Computed values

EuInBS4 [Ama2] by r²SCAN+rVV10 => density 4.56 g/cm³, energy above competing phases 14 meV/atom, cohesive energy 4.55 eV/atom